Crystal	System	Functional	Remark	Transition-state Bader charge of the reacting oxygen atom [e]	Transition-state Bader charge of the reacting hydrogen atom [e]	Transition-state Bader charge of the reacting zinc atom [e]	Transition-state Bader charge of the reacting carbon atom [e]
α-cristobalite SiO2(101) slab with 4.9 single Si–OH groups per square nanometer of surface	reaction B-O-H* + ZnEt2 → B-O-ZnEt* + C2H6 (next cycle's ligand exchange; following O-H* + BCl3 → O-BCl2* + HCl and then O-BCl2* + H2O → O-BCl(OH)* + HCl and then O-BCl(OH)* + H2O → O-B(OH)2* + HCl; the grafted B is bonded to one O of the surface), lateral cell size 1.63 nm²	r2SCAN+rVV10	charges from the smooth valence density	-1.46	0.42	0.93	-0.40